Simulation summary

According to DFT (r2SCAN), Co$_{2}$ThGe$_{2}$ [I4/mmm, No. 139] has a mean Bader charge on thorium atoms of 1.81 e, a mean Bader charge on cobalt atoms of -0.34 e and a mean Bader charge on germanium atoms of -0.57 e.

According to DFT (r2SCAN), ZnRu$_{2}$Hf$_{3}$ [P4/mmm, No. 123] has an EFG tensor eigenvalue V$_{zz}$ for Ru of -0.85 ×10²¹ V/m², an EFG asymmetry parameter η at the Ru site of 0.00, a magnitude of C$_{Q}$(Ru) of 9.46 MHz, a highest pure quadrupole resonance frequency of ruthenium of 2.84 MHz, an EFG tensor eigenvalue V$_{zz}$ for Zn of 3.01 ×10²¹ V/m² and an EFG asymmetry parameter η at the Zn site of 0.00.

At the r²SCAN+rVV10 shifted to the HSE06 gap level, C$_{4}$H$_{6}$N$_{4}$O$_{7}$ [P$\bar{1}$, No. 2] shows an energy at which direct absorption first reaches 1 per micrometre of 3.49 eV, a theoretical E$_{onset}$ − E$_{g}$ of 0.03 eV, an energy at which direct absorption first reaches 10 per micrometre of 4.85 eV, a coefficient of direct absorption for 589 nm light of 0.00 per μm and an ideal solar cell efficiency η (thickness L = 0.5 μm, direct absorption) of 1.0 %.

According to DFT (r2SCAN), Y6CO5 [C2/m] has a L* value of 91, a CIELAB a* (+ red, − green) of -9, a CIELAB b* of 47 and a chroma in the CIE L*a*b* colour space of 48.

At the DFT (r2SCAN) level, GaZn$_{2}$Fe$_{5}$ [I4/mmm, No. 139] shows a saturation magnetisation μ_0M_s of 1.50 T and a spin polarization ratio at the Fermi level of -48 %.

At the DFT (r2SCAN) level, NbBa$_{3}$O$_{6}$ [P1, No. 1] shows a magnetic moment per atom of 0.10 μB/atom.

According to r²SCAN+U, CaCo$_{3}$O$_{13}$P$_{3}$ [P2$_{1}$/m, No. 11] has a minimum phosphorus–oxygen bond distance d$_{min}$ of 1.51 angstrom, a minimum cobalt–oxygen bond distance d$_{min}$ of 1.81 angstrom and a minimum calcium–oxygen bond distance d$_{min}$ of 2.37 angstrom.

At the DFT (r2SCAN) level, AlMnYS$_{4}$ [Imma, No. 74] shows an elastic modulus c$_{44}$ of 39.0 GPa, an elastic modulus c$_{55}$ of 40.0 GPa and an elastic modulus c$_{66}$ of 27.9 GPa.

At the r²SCAN+rVV10 level, C$_{28}$H$_{32}$N$_{16}$ [P$\bar{1}$, No. 2] shows a mean Bader basin volume V$_{Bader}$ of C of 8.9 Å³, a mean Bader basin volume V$_{Bader}$ of H of 6.6 Å³ and a mean Bader basin volume V$_{Bader}$ of N of 13.1 Å³.

According to DFT (r2SCAN), ZnAgF$_{5}$ [P2$_{1}$/c, No. 14] has a theoretical direct band gap of 0.44 eV.

At the DFT (r2SCAN) level, Au$_{3}$Ho [Pmmn, No. 59] shows an interband part of Im ε(ω) at a photon energy of 0.5 eV of 68, an interband part of Im ε(ω) at a photon energy of 0.75 eV of 72, an interband part of Im ε(ω) at a photon energy of 1 eV of 41, an interband part of Im ε(ω) at a photon energy of 1.25 eV of 25, an interband part of Im ε(ω) at a photon energy of 1.5 eV of 18 and an interband part of Im ε(ω) at a photon energy of 2 eV of 15.

According to r²SCAN+SOC, NaHSe$_{2}$ [P1, No. 1] has a VB spin splitting of 15 meV, a magnitude of the conduction-band spin splitting of 3 meV and a conduction band spin splitting parameter α$_{c}$ of 0.09 eV Å.

At the r²SCAN+U shifted to the HSE06 gap level, BaCo2(PO4)2 [R-3] shows an energy at which direct absorption first reaches 1 per micrometre of 4.29 eV, a theoretical E$_{onset}$ − E$_{g}$ of 0.34 eV, an energy at which direct absorption first reaches 10 per micrometre of 5.68 eV, a coefficient of direct absorption for 589 nm light of 0.00 per μm and an ideal solar cell efficiency η (thickness L = 0.5 μm, direct absorption) of 0.0 %.

At the hybrid DFT (HSE06) level, UAgF$_{6}$ [P4$_{2}$/mcm, No. 132] shows a theoretical direct band gap of 3.75 eV.

At the r²SCAN+rVV10 shifted to the HSE06 gap level, PaTlCsBr$_{6}$ [P$\bar{3}$1c, No. 163] shows an energy at which direct absorption first reaches 1 per micrometre of 4.48 eV, a theoretical E$_{onset}$ − E$_{g}$ of 1.29 eV, an energy at which direct absorption first reaches 10 per micrometre of 5.65 eV, a coefficient of direct absorption for 589 nm light of 0.00 per μm and an ideal solar cell efficiency η (thickness L = 0.5 μm, direct absorption) of 0.1 %.

At the hybrid DFT (HSE06) level, K$_6$ZnS$_4$ [P6$_3$mc, hexagonal] shows a theoretical energy band gap of 2.99 eV.